BaFe2Se3 (No. 26); r2SCAN+rVV10; formation energy per atom -1.09 eV/atom
C4H7AsO2S2 (No. 43); r2SCAN+rVV10; formation energy per atom -0.33 eV/atom
CaAu4Zn2Al (No. 166); r2SCAN; formation energy per atom -0.44 eV/atom
SrPb2Br6·5H2O (C2/c); r2SCAN; formation energy per atom -1.24 eV/atom